First-principles data

Q: What does DFT-PBEsol give for Ru substituting for Ir in Ti3IrO (Cmcm) (1 in 6)?
A: The DOS near EF (about ±0.4 eV) is 0.667 states/eV per atom.

Q: What does MS-PBEl give for a substitutional Ag impurity at the Pd site (13-fold site) in tetragonal Pd3Ge (#140) (1-in-24 replacement)?
A: The DOS near EF (about ±0.4 eV) is 0.298 states/eV per atom.

Q: What does MS-PBEl give for a substitutional Pb impurity at the Al site in tetragonal HfTi2Al4 (#139) (1-in-16 replacement)?
A: The DOS near EF (about ±0.4 eV) is 0.665 states/eV per atom.

Task: estimate the LDA (VWN) result for B2 RuAl (#221).
Answer: DOS near EF (about ±0.4 eV) 0.766 states/eV per atom

Task: estimate the DFT-PBEsol result for a neutral vacant Y site (site 1 of 2) in tetragonal Y8Sn5Bi (#82) (28-atom supercell).
Answer: DOS near EF (about ±0.4 eV) 0.503 states/eV per atom

Q: What does HISS give for orthorhombic Y7Ni2Te2 (#44)?
A: The DOS near EF (about ±0.4 eV) is 0.609 states/eV per atom.

Task: estimate the DFT-PBEsol result for a neutral vacant Ca site (18-fold site) in triclinic CaPt5Sb (#2) (42-atom supercell).
Answer: DOS near EF (about ±0.4 eV) 0.639 states/eV per atom

Task: estimate the r2SCAN+D3(BJ)-ATM result for Sn substituting for Ga in Mg3Ga (Pmmn) (1 in 8).
Answer: DOS near EF (about ±0.4 eV) 0.379 states/eV per atom

Q: What does DFT-PBEsol give for monoclinic MnRh3Ga2 (#10)?
A: The DOS near EF (about ±0.4 eV) is 0.372 states/eV per atom, the spin polarisation in the vicinity of the Fermi level is 35.81 % and the largest local magnetic moment (spin contribution) is 3.656 μ_B.

Q: What does HISS give for tetragonal Mg9La17Y (#107)?
A: The DOS near EF (about ±0.4 eV) is 0.937 states/eV per atom.

Q: What does BEEF-vdW give for a substitutional Ge impurity at the As site in tetragonal InGaAsSb (#99) (1-in-8 replacement)?
A: The DOS near EF (about ±0.4 eV) is 0.412 states/eV per atom.

Task: estimate the rev-vdW-DF2 result for L12 Ni3Sn.
Answer: DOS near EF (about ±0.4 eV) 0.857 states/eV per atom

Q: What does DFT-PBEsol give for ZrCuGa (Pnma)?
A: The DOS near EF (about ±0.4 eV) is 0.695 states/eV per atom, the isotropic shear modulus μ (Hill approximation) is 72.94 GPa, the Hill Young's modulus EH is 185.6 GPa, the νH is 0.273, the longitudinal sound velocity vl (polycrystalline) is 5.479 km/s and the vt (polycrystal) is 3.063 km/s.

Q: What does r2SCAN+SOC give for B substituting for C (site 3 of 4) in Hf2TiC3 (P-3m1) (1 in 24)?
A: The DOS near EF (about ±0.4 eV) is 0.147 states/eV per atom.

Task: estimate the DFT-r2SCAN result for a substitutional Ir impurity at the Pt site (site 1 of 3) in tetragonal Fe2Co3Pt5 (#123) (20% Ir doping).
Answer: DOS near EF (about ±0.4 eV) 0.713 states/eV per atom, spin polarisation in the vicinity of the Fermi level -45.37 %, net magnetic moment of the simulation cell (spin only) 14.78 μ_B and largest local magnetic moment (spin contribution) 3.190 μ_B

Q: What does DFT-PBEsol give for Se substituting for P in CaRuFeP2 (I-4m2) (1 in 10)?
A: The DOS near EF (about ±0.4 eV) is 0.440 states/eV per atom.

Task: estimate the DFT-HSE06 result for a substitutional C impurity at the N site (next to 6 Ta) in hexagonal Ta2MoN3 (#187) (1-in-12 replacement).
Answer: DOS near EF (about ±0.4 eV) 0.195 states/eV per atom

Q: What does r2SCAN-L give for tetragonal Pd5HgSe (#123)?
A: The DOS near EF (about ±0.4 eV) is 0.390 states/eV per atom.

Task: estimate the DFT-PBEsol result for a neutral vacant Mg site in tetragonal MgPt5Ga (#123) (28-atom supercell).
Answer: DOS near EF (about ±0.4 eV) 0.809 states/eV per atom

Task: estimate the DFT-HSE06 result for a neutral vacant P site (5-fold site) in tetragonal Ca2Pt2Pd2P3 (#119) (36-atom supercell).
Answer: DOS near EF (about ±0.4 eV) 0.314 states/eV per atom

Q: What does DFT-PBEsol give for Cl substituting for F (site 3 of 3) in Pd2InF8 (C2/m) (1 in 24)?
A: The DOS near EF (about ±0.4 eV) is 0.290 states/eV per atom.

Q: What does r2SCAN+rVV10+SOC give for Zn substituting for Ag (6-fold site) in BaAg2Bi2 (P-1) (1 in 12)?
A: The DOS near EF (about ±0.4 eV) is 0.249 states/eV per atom.

Q: What does mBEEF give for a neutral Cr vacancy in HfCr2 (Fd-3m) (24-atom cell)?
A: The DOS near EF (about ±0.4 eV) is 0.970 states/eV per atom.

Q: What does DFT-PBEsol give for Sr substituting for La (18-fold site) in La2CoPd3Ge4 (P4mm) (1 in 8)?
A: The DOS near EF (about ±0.4 eV) is 0.660 states/eV per atom.